Computed values

slab model of the tetragonal ZrO2 (101) surface (P42/nmc, free-standing, 5 cation layers), orientation given for a 3.6 × 3.6 × 5.2 Å bulk cell, each surface with 4 NH in place of 4 O per 45 Å² by r2SCAN+rVV10 (remark: not checked against measurements) → average surface M–N_4c bond length 2.11 Å, average Bader charge of surface N_4c -1.64 e, mean bond distance from surface NH to its 3 neighbouring cations 2.31 Å, mean Bader charge of surface μ_3-NH -1.25 e, mean bond distance from surface NH2 to its 2 neighbouring cations 2.42 Å, mean Bader charge of surface μ_2-NH2 -0.70 e